Simulation summary

formula & symmetry & method & remark & result \\
\hline
monoclinic AcTiO₂N & P2₁ & r2SCAN & - & per-atom electron population of the occupied Ac(6d) states 1.1; mean energy of the filled actinium 6d states measured from the valence band edge -3.41 eV; per-atom electron population of the occupied Ac(5f) states 0.4; mean energy of the filled actinium 5f states measured from the valence band edge -2.83 eV; per-atom electron population of the occupied Ti(3d) states 2.0; mean energy of the filled titanium 3d states measured from the valence band edge -3.45 eV \\
cubic YAg₃ & Pm-3n & r2SCAN & - & L* value 84; a* 0.00; b* value 6; chroma C* 6 \\
Fr2NaInBi2 & Ibam & r2SCAN+rVV10 & - & mean energy of the filled bismuth 6p states measured from the valence band edge -1.30 eV \\
LiCmCl4 & I41/a & HSE06 & - & calculated minimum direct band gap 5.87 eV; calculated energy gap including spin-orbit interaction 5.39 eV \\
triclinic ThP₄O₁₂ & P-1 & r2SCAN shifted to the HSE06 gap & - & threshold energy for direct absorption of 1 per micrometer 7.71 eV; calculated absorption onset energy minus bandgap 0.02 eV; threshold energy for direct absorption of 10 per micrometer 7.88 eV; direct contribution to the absorption coefficient at 589 nm 0.00 per μm; η_max of an ideal 0.5 μm thick solar cell (direct transitions only) 0.0 % \\
orthorhombic Sc₂HfCu₄Ge₄ & Immm & r2SCAN & - & mean Bader effective charge Q_B of Sc 1.56 e; mean Bader effective charge Q_B of Hf 1.59 e; mean Bader effective charge Q_B of Cu -0.25 e; mean Bader effective charge Q_B of Ge -0.93 e \\
trigonal HfTi₂Te₆ & P-31m & r2SCAN+rVV10 & metallic, and in good metals electrons carry most of the heat & K/μ 1.49; longitudinal sound velocity v_L 2.91 km/s; v_t 1.73 km/s; average speed of sound 1.92 km/s; Debye temperature T_D 187 K; amorphous limit of the lattice thermal conductivity 0.38 W m-1 K-1 \\
AgCuS4 & P2/c & r2SCAN & - & Re(ε) at 633 nm -0.70; imaginary part of the dielectric function at 633 nm 4.9 \\
orthorhombic Cr₂Fe₃Al₃ & Immm & r2SCAN & - & ω_p 2.33 eV; root mean square (RMS) electron velocity on the Fermi surface 2.22 ×10⁵ m/s; ρ_0 × λ 21.5 ×10⁻¹⁶ Ω m²; ω_p,min 1.19 eV; ħω_p (max) 3.04 eV; best-axis ρλ 12.7 ×10⁻¹⁶ Ω m² \\
SrPt4Sn12 & Im-3 & r2SCAN & - & mean Bader effective charge Q_B of Sr 1.41 e; mean Bader effective charge Q_B of Pt -1.25 e; mean Bader effective charge Q_B of Sn 0.30 e \\
monoclinic NaSrB₅O₉ & P2₁/c & r2SCAN+SOC & - & spin splitting of the valence band 0.00 meV; coefficient α of the SOC-induced valence-band spin splitting 0.00 eV Å; conduction-band spin splitting 0.00 meV; spin-splitting parameter α of the conduction band 0.00 eV Å \\
triclinic C₇H₁₀FN₃O₃S & P-1 & r2SCAN+SOC & - & spin splitting of the valence band 0.00 meV; coefficient α of the SOC-induced valence-band spin splitting 0.00 eV Å; conduction-band spin splitting 0.00 meV; spin-splitting parameter α of the conduction band 0.00 eV Å \\